Computed values

amorphous HfO2 with 6.7 OH/nm², (cyclopentadienyl)tris(dimethylamido)hafnium adsorbed on a full inhibitor layer of pivalic acid (bound by tBuCOOH + OH* → C5H9O2* + H2O; 3.3 per nm²), less one molecule per cell,, lateral cell area 1.19 nm², under 10 Pa of gas
functional: transition-state theory on optB88-vdW//r²SCAN+rVV10
remark: not checked against measurements; one patch of a glass that a learned potential made; with estimated vibrations
lg θ_eq for molecular adsorption at 250 °C, with no reactions considered: -2.6

c-In2O3, Ge dopant on an In site, Wyckoff 8a site, 6-fold coordinated by O, mean neighbour distance 2.18 Å
functional: HSE06 + a hydrogenic model with r²SCAN's band mass
remark: the host's gap may be too narrow; this method missed its lab check
(+/0) CTL above the VBM: 2.58 eV
donor ionization energy (+/0): 0.03 eV

Al3Sc in Pm-3m, Ga on Sc's site
functional: PBEsol + defect scattering theory
remark: not checked against measurements
Δρ_0/c in the dilute limit: 13.2 μΩ cm per at.%

AlN(0001) with NH3 adsorbed on a quarter of the first-layer Al atoms and NH2 on all the others, surface N atom (bonded to 2 H and Al, and to Zr of the adsorbate; accepting an H bond from N, donating an H bond to Cl, donating an H bond to N; level with the adsorbate-free surface's top heavy atom; one of 3 alike) beside intact adsorbed ZrCl4, surface coverage 1.00 nm⁻²
functional: r²SCAN ΔSCF on r²SCAN+rVV10 geometries
remark: its lab check passed, but had no case like this; the slab has an unscreened polarization field
screening component of the substrate-referenced nitrogen 1s binding-energy shift: 0.67 eV

F interstitial in amorphous In-Ga-O (In:Ga = 2:1), q = -1, fluoride, d(F–Ga) = 1.93 Å, d(F–In) = 2.18 Å, 2.48 Å
functional: r²SCAN
remark: a learned potential made the glass
highest harmonic wavenumber of the defect with the host atoms frozen: 485 cm-1
AIM charge q(F) of that atom: -0.80 e

Cu in Fm-3m, No. 225, S on an interstitial site at the 90° (edge) 1/2⟨110⟩ dislocation, dislocation with b = 1/2⟨110⟩ lying along ⟨112⟩ in the (111) slip plane, defect–image distance 8.7 Å along the line
functional: r²SCAN on PBEsol geometries
remark: this method missed its lab check
defect–dislocation binding energy, positive for attraction: 1.56 eV

polar Pca2₁ phase of Hf0.5Zr0.5O2 with 6.25 cat.% In and 6.25 cat.% Ta, no applied stress, one SQS realization with cell contents Hf14Zr14In2Ta2O64
functional: r²SCAN+rVV10
CN_eff(Ta): 6.6
mean bond distance of Ta to its bonded neighbours: 2.045 Å
CN_eff(O): 3.4
mean bond distance of O to its bonded neighbours: 2.132 Å

polar orthorhombic (Pca21) ZrO2 with Al on 6.25% of the cation sites and compensating vacancies on 1.56% of the O sites, (001) film at -2% biaxial strain, one quasi-random Zr30Al2O63 cell, uniform polarization reversal through the tetragonal structure
functional: r²SCAN+rVV10
remark: this method missed its lab check; real films switch at far lower fields
E_c (intrinsic, max. path slope, forward): 11.8 MV/cm
intrinsic E_c from the steepest slope of the path (backward): 7.4 MV/cm

a shorted capacitor of tetragonal (P4mm) PbTiO3 (001) between TiN(001) electrodes, 16 cation planes thick, ending in TiO2 below and PbO above, rock-salt TiN strained to fit the film, abrupt single-domain model, polarized toward the top interface, planes counted from the interface that the polarization points away from
functional: r²SCAN+rVV10
remark: not checked against measurements; the electrode is strained by up to 8.1%
average Bader charge of the cations in cation plane 13: 2.28 e
average Bader charge of the cations in cation plane 14: 1.42 e
average Bader charge of the cations in cation plane 15: 2.25 e
average Bader charge of the cations in cation plane 16: 1.16 e

interstitial H near the interface of Al2O3 on As-terminated In0.5Ga0.5As(001), in In0.5Ga0.5As at a distance of 1.3 Å from its lower As-terminated (001) interface with Al2O3 (no. 2), 1-fold As-coordinated at q = +1, 1-fold at q = -1
functional: HSE
remark: one site in one model; one charge is only metastable; a charge may be bound only by the small cell; this method missed its lab check; includes rebonding
defect level above the In0.5Ga0.5As VBM for a change of charge from 0 to +1 with atoms frozen in the initial-state geometry: 0.08 eV
Franck-Condon shift in the final state of the 0 → +1 charge transition: 0.69 eV
total mass-weighted displacement, +1/0: 17.6 amu^½ Å

amorphous SiO2 with 4.1 OH/nm², band of the antisymmetric Si-C stretch of CH3 bonded to Si (mixed with the rock of CH3 bonded to Si; skeletal bend at Si bonded to two C, N and O; one mode per cell) at the reacting site after the step O-H* + SiMe3(NMe2) → O-SiMe2(NMe2)* + CH4, cell covering 1.5 square nanometres
functional: r²SCAN+rVV10
remark: one small patch, and a learned potential made the glass; the product may have lower forms
bond length averaged over the stretching bonds: 1.850 Å

gas-phase Cu(CO)3 fragmentation yielding Cu(CO)2 and CO
functional: ωB97M-V//ωB97X-D3(BJ)
remark: not checked against measurements
bond dissociation energy at 0 K: 0.83 eV

beta-Si3N4, complex of an O dopant on a N site and a C dopant on a Si site, charge -1, C1 symmetry, local vibrational mode: the 2nd highest of 2, mainly a stretch of Si-C, in a phonon gap
functional: r²SCAN
remark: may lie within the host's longitudinal optical band
kinetic energy distribution (KED) fraction for one silicon atom 1.95 Å from the defect's carbon: 0.03

amorphous In-Ga-Zn oxide (In:Ga:Zn = 2:1:2), O atom (of a hydroxyl; neighbours Ga at 2.02 Å (which has 5 O), Ga at 2.02 Å (5 O), Zn at 2.29 Å (5 O); H at 0.971 Å; 0.97 Å from the defect) at interstitial H (charge -1; as a hydroxyl; nearest metals Ga at 2.5 Å, Ga at 2.6 Å, Zn at 2.7 Å, Zn at 2.7 Å and Zn at 3.0 Å)
functional: LAK on r²SCAN geometries
remark: such values missed their lab check; a learned potential made the glass; it may ionize in a larger cell; metals trap two of the electrons, and in HSE06 such forms are almost never as stable as charge +1; includes a lasting rearrangement of the glass
¹⁷O QCC (C_Q): -6.73 MHz
quadrupole asymmetry parameter η: 0.71

the gas-phase dissociation ScCl3(AsH3) → ScCl2(AsH3) + Cl
functional: B2GP-PLYP-D3(BJ)//ωB97X-D3(BJ)
remark: not checked against measurements
bond dissociation energy at 0 K: 5.42 eV

one Cs atom on defect-free freestanding single-layer 1T-HfSe2, where the adatom comes to rest
functional: r²SCAN+rVV10
remark: this method missed its lab check
distance of the atom from the monolayer mid-plane: 4.26 Å

60°-aligned WSe2 (bottom)/MoSe2 (top) heterobilayer with stacking order AbA-CbC, stacking notation starts at the bottom, capitals mark anions, common in-plane lattice imposed on the layers
functional: rev-vdW-DF2
remark: not checked against measurements
change in electrostatic potential from the bottom vacuum to the top vacuum: -38.8 mV
interlayer shear mode (SM) frequency for rigid layers: 11.4 cm-1
out-of-plane rigid-layer mode frequency: 25.1 cm-1

amorphous Al2O3 with 7.2 OH groups/nm², O atom (bonded to C, and to Al of the surface) of intact adsorbed butanal, surface coverage 0.90 nm⁻²
functional: PBEsol ΔSCF on r²SCAN+rVV10 geometries
remark: one small patch, and a learned potential made the glass; the surface is metastable, as it has a lower form; less sure, as electrons probably drifted into a level that the hole pulls down
BE(O 1s) relative to E_vac of the surface prior to adsorption (single-line experimental calibration): 538.67 eV
O 1s binding energy shift relative to the substrate peak: 2.63 eV

an adlayer of CH3CH(CH2)CH3 on Al-terminated Al3Ti(110), 1.4 nm² cell
functional: optB88-vdW//rev-vdW-DF2
remark: not checked against measurements; lies above a mixture of thinner and denser layers in rev-vdW-DF2
adlayer formation energy per adsorbate at 1.4/nm², with gaseous CH4 and H2 as reference states: 2.13 eV
adlayer formation energy per adsorbate at 2.1/nm², with gaseous CH4 and H2 as reference states: 2.11 eV

otherwise H-passivated Si(001)-2×1 surface, reaction Ge2H6(g) → GeH3* + GeH3* (dissociative adsorption) at the two atoms of one dimer (bare Si and bare Si), cell cross-section 2.36 nm² parallel to the surface
functional: RPBE//r²SCAN+rVV10
remark: not checked against measurements
reactant adsorption energy (negative if bound): 0.23 eV
overall reaction energy, from the separated reactants to the product: -1.87 eV

amorphous Ta2O5 with 4.7 OH per nm², reaction O-H* + MoF6 → O-MoF5* + HF, 1.27 nm² cell, gas at 10 Pa
functional: transition-state theory on optB88-vdW//r²SCAN+rVV10
remark: r2SCAN+rVV10 missed its lab check on sticking probabilities; a lower path may exist; a proton moves first, over the path's highest saddle; one patch of a glass that a learned potential made; other bonds change too; the slab has a lower form
log10 of the backward rate constant (s⁻¹) at 250 °C: 6.9
log10 of the reaction probability per impingement at T = 250 °C: 0.0

near-interface Si dangling bond with two C and one N back-bonds at nitrided SiO₂ on 4H-SiC(112̄0), 0.6 Å into the 4H-SiC from interface 2, total charge -1, reaction: Si-H → H in one of that atom's back bonds
functional: HISS + transition-state theory with a kT/h prefactor
remark: one path at one site in one model; the bonds that change differ from those named; the same calculation in HSE06 missed its lab check
zero-point-corrected log10 of the reverse reaction rate in s⁻¹ at 125 °C: 9.4
zero-point-corrected log10 of the reverse reaction rate in s⁻¹ at 400 °C: 11.1

amorphous In-Zn oxide (In:Zn = 5:1), O atom (bonded to 4 In; 2.84 Å from the defect) at interstitial H (charge +1; as a hydroxyl; nearest metals In at 2.6 Å, In at 2.7 Å, In at 2.7 Å, In at 2.8 Å and In at 3.0 Å)
functional: HSE06 on r²SCAN geometries
remark: such values missed their lab check; a learned potential made the glass
¹⁷O QCC (C_Q): -2.26 MHz

OH(ads) → H(ads) + O(ads) on δ-Ni2Si(100) (Ni-terminated, cell axes b < a < c)
functional: r²SCAN+rVV10//rev-vdW-DF2
remark: the same calculation in rev-vdW-DF2 missed its lab check
activation energy from the adsorbed reactant: 1.27 eV

non-crystalline InGaZnO4 formed by cooling at 3 kelvin per picosecond, O atom (bonded to 1 Ga and 3 Zn at 1.88 to 2.13 Å), quenched structure 8, no defects
functional: r²SCAN
remark: such values missed their lab check; a learned potential made the glass
¹⁷O QCC (C_Q): 2.43 MHz
quadrupole asymmetry parameter η: 0.79

(21-31) twin boundary in WC-type WC
functional: r²SCAN
minimum C-C distance: 2.57 Å
closest C-W approach: 2.03 Å
minimum W-W distance: 2.74 Å

the gas-phase dissociation SiF3I⁻ → SiF3 + I⁻
functional: ωB97M-V//ωB97X-D3(BJ)
remark: not checked against measurements
reaction energy for dissociation at 0 K: 1.19 eV

Al2SiO5 in the amorphous state, reaction Al-O + H2O → Al-OH + H-O of one molecule with one Al-O bond, a single typical 1.81 Å bond between the attacked Al (bound to 4 O) and the leaving O (bound to 3 Al, angles to the bond 110° and 115°)
functional: r²SCAN+rVV10
remark: this method missed its lab check on reaction energies; a learned potential made the glass; other bonds change too; the search is unsure in glasses with a metal; the attacked bond doesn't fully break
energy of reaction from the separated gas molecule and glass, negative when energetically favored: -0.04 eV

a bilayer of WSSe (S-W-Se from the bottom) on WSSe (Se-W-S from the bottom) in AbA CbC stacking, sites lettered from the bottom, anions in capitals
functional: optB86b-vdW
remark: not checked against measurements
interlayer shear mode (SM) frequency for rigid layers: 13.3 cm-1
out-of-plane rigid-layer mode frequency: 25.3 cm-1

rutile-type TiO2–SiO2 superlattice with (100) interfaces, alternating 3 and 3 cation planes, zero stress, space group P2/m, ideal rutile axes
functional: LDA
remark: the same calculation in r2SCAN+rVV10 missed its lab check; undoped rutile TiO2 comes out much too soft
a-axis soft-mode frequency: 329 cm-1
polar soft-mode frequency ω_SM along b: 222 cm-1
c-axis soft-mode frequency: 121 cm-1
fractional soft-mode contribution to ε_ion along a: 0.58
fraction of the b-axis ionic permittivity due to the soft mode: 0.22
fractional soft-mode contribution to ε_ion along c: 0.23

the reaction Mo((CH3)3CN)2(N(CH3)2)2* → Mo(CH3C(CH2)(CH3)N)((CH3)3CN)(N(CH3)2)2* + H* on Si-terminated tetragonal MoSi2(112)
functional: optB88-vdW//rev-vdW-DF2
remark: the same calculation in rev-vdW-DF2 missed its lab check
activation energy from the adsorbed reactant: 2.03 eV
transition-state level on the energy profile, with the gas-phase reactant as zero: -1.22 eV

clean Ru(0001), reaction Ru(dmbd)(CO)3 → Ru(dmbd)(CO)3* (between the inhibitors; Ru(dmbd)(CO)3 = tricarbonyl(2,3-dimethylbutadiene)ruthenium) at a full inhibitor layer of ethanol (bound by EtOH → C2H5O* + ½ H2; 5.7 per nm²), less one molecule per cell,, lateral cell area 1.57 nm², under 10 Pa of gas
functional: transition-state theory on r²SCAN+rVV10
remark: not checked against measurements; from a constrained structure, not a true saddle; the inhibitors move aside, over an unknown barrier; the top may be a constrained point on the way into the layer; with estimated vibrations
log10 of the frequency factor for reaction of the adsorbed molecule in s⁻¹ at 250 °C: 12.1
log10(k/s⁻¹) from the adsorbed state at 250 °C: 1.2